PBEsol gives RhZr₂Mg (P4mm) a lowest optical phonon at the zone centre (negative if imaginary) of 128.1 cm⁻¹, a resistivity from phonons at 300 K (in the basal plane) of 16.82 μΩ cm, a resistivity from phonons at 300 K (along c) of 22.69 μΩ cm, an electron-phonon coupling constant λ of 0.219 and an electrons' mean free path at 300 K of 12.21 nm.